According to PBEsol, Ba₂InSbO₆ [R3̄, no. 148] has a volume of 14 Å³/atom.

According to MACE-MPA-0 (machine-learned potential), ordered Mg₀.₅Zn₀.₅O [Pmn2₁, no. 31] has a volume of 12 Å³/atom.